amorphous InGaZnO4, Zn atom (bonded to 4 O; 3.93 Å from the defect) at an O vacancy (charge 0; the missing O was bonded to 1 Ga and 3 Zn; nearest metals Zn at 1.7 Å, Zn at 1.8 Å, Ga at 1.8 Å, Zn at 2.6 Å and In at 3.4 Å)
functional: DFT (r2SCAN)
remark: not checked against measurements; a learned potential made the glass; with the core hole its sign may differ
Zn 1s XPS binding energy shift (initial-state approximation) referenced to the mean of all Zn sites in the defect-free film: -0.45 eV
ΔE_B(Zn 1s, initial state) with respect to the same site in the defect-free cell: -0.14 eV